Crystal; Symmetry; Method; Total energy per atom referenced to the zinc-blende (B3) structure [meV atom⁻¹]
wurtzite AlAs; P63mc; r²SCAN; 6.52
B1 BeTe; -; GFN1-xTB (tight binding); 719.2